Computed values

* homogeneous gas reaction in which MoBr4 oxidatively adds H2 to afford MoH2Br4: ωB97X-D3(BJ) reaction entropy at 298 K and 1 bar -119.2 J/(mol K), zero-point contribution to the reaction enthalpy 17.5 kJ/mol
* Au atom inserted into amorphous Ti37Al27C36, atom relaxed after insertion at the largest voids, unweighted mean over sites: r²SCAN (remark: not checked against measurements; a learned potential made the glass) solution energy (against bulk Au) -0.42 eV
* SiMe2(NMe2)2 adsorbed on amorphous SiO2 with 4.1 OH per nm², coverage 0.69 per nm², intact: r²SCAN+rVV10 (remark: this method missed its lab check; one small patch, and a learned potential made the glass; the surface is metastable, as it has a lower form) adsorption energy (negative if bound) -1.30 eV
* CH3CH2OH* dissociation to CH3CHOH* and H* on the Ru(0001) surface with 1.9 preadsorbed EtCp ligands per nm², surface cell area 1.59 nm²: r²SCAN+rVV10//rev-vdW-DF2 (remark: the same calculation in rev-vdW-DF2 missed its lab check on clean surfaces' barriers; it binds differently on the clean surface; the clean surface's cell may differ in width) energy of the transition state less that on the clean surface, both relative to the gas 0.56 eV
* a-GaZnO (Ga:Zn = 1:2), Zn atom (bonded to 4 O; 3.20 Å from the defect) at an O vacancy holding one H (charge +1; as H on metal; the missing O was bonded to 4 Zn; nearest metals Zn at 1.8 Å, Zn at 2.0 Å, Zn at 2.5 Å, Zn at 3.0 Å and Ga at 3.0 Å): r²SCAN (remark: such values missed their lab check; a learned potential made the glass) quadrupole coupling C_Q of ⁶⁷Zn 25.1 MHz, field-gradient asymmetry η 0.80
* unmodified HfO2(001) in the monoclinic phase, ordered monolayer of the amine C6H7N (R-NH2 → RNH2*, R = phenyl), grafting density 3.79 molecules/nm², 2 per simulation cell: BEEF-vdW on rev-vdW-DF2 geometries (remark: this kind of calculation missed its lab check; such changes were mostly too negative) change in work function on coating (the step in the vacuum level, with no band bending) -1.79 eV
* zinc-blende SiGe, interstitial C, ordered alloy, total magnetic moment 0 μB for q = 0 and 1 μB for q = -1: r²SCAN (remark: from an extrapolated curve; such barriers missed their lab check, and real ones can be far lower) classical capture barrier from the configuration-coordinate curves (hole capture at charge -1) 0.37 eV
* wurtzite gallium nitride, interstitial Ag: DD-RSH-CAM (remark: a lower state may be missing; a further charge may be stable; this method missed its lab check) highest stable charge 1 e, lowest stable charge 0.00 e
* CHCHCCH–MoSi2(110) adsorption system (tetragonal substrate, molybdenum/silicon surface termination): rev-vdW-DF2 shortest bond from adsorbate C to surface Si 1.89 Å, shortest bond from adsorbate C to surface Mo 2.22 Å, C-H bond length within the adsorbate 1.10 Å, longest C-C bond length within the adsorbate 1.47 Å
* gaseous PI3⁻, doublet, anion of: phosphorus triiodide: ωB97X-D3(BJ) harmonic wavenumber (mode 1 of 6 in ascending order) 40 cm-1, harmonic wavenumber (mode 2 of 6 in ascending order) 67 cm-1, harmonic wavenumber (mode 3 of 6 in ascending order) 82 cm-1, harmonic wavenumber (mode 4 of 6 in ascending order) 178 cm-1, harmonic wavenumber (mode 5 of 6 in ascending order) 180 cm-1, harmonic wavenumber (mode 6 of 6 in ascending order) 359 cm-1
* fluorite ceria, interstitial Mo: r²SCAN Bader charge of the Mo atom (defect charge +6) 2.70 e, Bader charge of the Mo atom (defect charge +4) 2.19 e, Bader charge of the Mo atom (defect charge +2) 1.73 e
* gaseous FNO, name: nitrosyl fluoride: ωB97M-V//ωB97X-D3(BJ) O 2p share of the orbital emptied by vertical ionization 38 %, F 2p share of the orbital emptied by vertical ionization 35 %, N 2p share of the orbital emptied by vertical ionization 13 %, N 2s share of the orbital emptied by vertical ionization 12 %, root-mean-square radius of the orbital emptied by vertical ionization 1.3 Å
* a-In–Ga–Zn–O with cation ratio In:Ga:Zn = 5:1:6, H atom (neighbours Zn at 1.72 Å (which has 3 O), Zn at 1.79 Å (3 O); nearest O at 2.58 and 2.65 Å) with the most spin in its sphere at interstitial H (charge 0; as H on metal; nearest metals Zn at 1.7 Å, Zn at 1.8 Å, Ga at 2.9 Å, In at 3.0 Å and Zn at 3.1 Å): r²SCAN (remark: a learned potential made the glass; the structure isn't a minimum in HSE06; this form is never the stable one in HSE06) net s spin on the atom (in its PAW sphere) 0.121 electrons
* a shorted capacitor of polar (Pca21) HfO2 (001) between Pt(111) electrodes, 8 cation planes thick, fcc Pt strained to fit the film, abrupt single-domain model, polarization counted from cubic fluorite, at the interface that the polarization points toward: r²SCAN+rVV10 (remark: not checked against measurements; the electrode is strained by up to 6.2%; an electrode reconstructed) distance from the film's outermost cations to the electrode's first plane 2.36 Å, buckling of the electrode's first plane 0.01 Å, Bader charge of the nearer half of the electrode -2.74 e/nm², mean Bader charge of the film's outermost O -1.18 e, greatest height of the film's O beyond its outermost cations 0.19 Å
* dissociation of MgBr(OH)⁻ into Mg(OH)⁻ and Br in the gas phase: ωB97M-V//ωB97X-D3(BJ) (remark: not checked against measurements) dissociation energy at 0 K 3.61 eV
* surface-hydroxylated anatase TiO2(001) (4.7 OH_t/nm²), O atom (in C9H21O6Ti; bonded to H and O; donating an H bond to O) of the adsorbed product of the step O-Ti(OiPr)3* + O3 → O-Ti(OiPr)2(OCMe2-OOOH)* (earlier: Ti(OiPr)4 binds at O-H and loses OiPr as iPrOH), θ = 0.78 nm⁻²: r²SCAN ΔSCF on r²SCAN+rVV10 geometries (remark: its lab check passed, but had no case like this; the real surface's full reconstruction is left out; the product may have lower forms) initial-state part of the O 1s shift (relative to the substrate's own line) 1.48 eV